Compound & Space group & Case & Method & Result \\
\hline
AgVI4 & C2 & - & PBEsol & volume per atom 37.8 Å³/atom \\
Sr3Cu2Fe2O5S2 & I4/mmm & biaxially strained by +1% in the (001) plane & r2SCAN & volume per atom 14.6 Å³/atom \\
Ti8SiGeC4S2 & Imm2 & - & WC & calculated band gap Eg 0.00 eV \\
Nb10PdPt & C2/m & - & PET-OMAD-S (machine-learned potential) & shear modulus (VRH average) 49.76 GPa; Young's modulus (Voigt–Reuss–Hill average) 136.1 GPa; Hill-averaged Poisson ratio 0.367; longitudinal wave speed cL in a polycrystal 4.870 km s⁻¹; polycrystalline shear wave velocity 2.230 km s⁻¹; Debye temperature from elastic constants 290.9 K \\
Ti5IrGa2 & I4/mmm & - & HSE06 & N(E) within ~0.2 eV of EF 0.444 states/eV per atom; shear modulus (VRH average) 74.60 GPa; Young's modulus (Voigt–Reuss–Hill average) 192.9 GPa; C11 263.3 GPa; C12 100.1 GPa; C13 121.1 GPa \\
Mo4IrRhAl6 & P-3m1 & - & PET-OMAD-S (machine-learned potential) & E_form -0.41 eV per atom \\
Ni12AlP3 & P4/mmm & biaxially strained by +1.6% in the (100) plane & HISS & calculated band gap Eg 0.00 eV \\
HfPt2Se6 & C2/m & - & mTASK & reciprocal of the direction-averaged inverse hole effective mass 0.729 m0 \\